Calculated properties

| compound | case | functional | remark | result |
|---|---|---|---|---|
| NH2 on hydroxylated w-ZnO(0001) with 5.6 bridge-bonded OH per nm² | intact molecule, surface coverage 0.92 nm^-2 | r²SCAN+rVV10 | the gap nearly closes, so it's sensitive to the cell and method; the slab has an unscreened polarization field | net Bader charge on the adsorbate -0.49 e; vacuum level shift on adsorption 0.03 eV; magnitude of the adsorbate's Hirshfeld spin moment 0.15 μB |
| Co(tmeda)Cl adsorbed on Co/Si-terminated CoSi(100) precovered with 16.6 Si per nm² | 1.56 nm² cell, tmeda: tetramethylethylenediamine | rev-vdW-DF2 | an adsorbed state may be short-lived | net Bader charge on the adsorbate -0.55 e; work function change on adsorption -1.12 eV; highest harmonic wavenumber of the adsorbate 3058 cm-1 |
| SiH2(NHtBu)2 adsorbed on Ge(100)-(2×1), with one Cl on each dimer atom | intact molecule, surface coverage 0.39 nm^-2 | r²SCAN+rVV10 | - | net Bader charge on the adsorbate 0.02 e; vacuum level shift on adsorption -0.02 eV |
| EtCOOH adsorbed on Ru(0001), with a full layer of H in fcc hollows | intact molecule, surface coverage 0.99 nm^-2 | r²SCAN+rVV10 | - | net Bader charge on the adsorbate -0.03 e; work function change on adsorption -0.22 eV |
| AlCl2 adsorbed on Al-terminated Al3Ta(110) | - | rev-vdW-DF2 | - | net Bader charge on the adsorbate -0.42 e; work function change on adsorption (one adsorbate per 1.4 nm²) 0.29 eV; highest harmonic wavenumber of the adsorbate 461 cm-1 |
| CH2C(CH)O adsorbed on Ni(111) | - | rev-vdW-DF2 | - | net Bader charge on the adsorbate -0.91 e; work function change on adsorption (one adsorbate per 0.85 nm²) -0.38 eV; highest harmonic wavenumber of the adsorbate 3049 cm-1 |
| CCCC/PtSi(011), Si-terminated, axes b < a < c | - | rev-vdW-DF2 | - | net Bader charge on the adsorbate -1.58 e; work function change on adsorption (one adsorbate per 1.58 nm²) 0.05 eV; highest harmonic wavenumber of the adsorbate 1985 cm-1 |
| Si2H6 adsorbed on hydroxylated monoclinic ZrO2(-111), with 4.5 bridging OH per nm² | coverage 0.75 per nm², intact | r²SCAN+rVV10 | a bond of the surface opens; some Bader basins are ill defined | net Bader charge on the adsorbate 0.17 e |